First-principles data

Task: estimate the DFT-r2SCAN result for a Ga dangling bond (backed by three As) with added Cl near the interface of Al2O3 on In0.5Ga0.5As(110) (1.1 Å into the In0.5Ga0.5As from interface 1, the upper (110) face of In0.5Ga0.5As against Al2O3) (remark: one site in one model; the site was built around H, so may be tight; a lower structure may be missing; the passivant also bonds to other atoms; not checked against measurements).
Answer: energy change upon passivation, with atoms supplied by or released as Cl2 molecules and the Fermi energy at the center of the In0.5Ga0.5As bandgap (negative when exothermic) -1.90 eV and ΔE_r of passivation by HCl releasing 1/2 H2 (ΔE_r < 0 exothermic), E_F = midgap of In0.5Ga0.5As -0.94 eV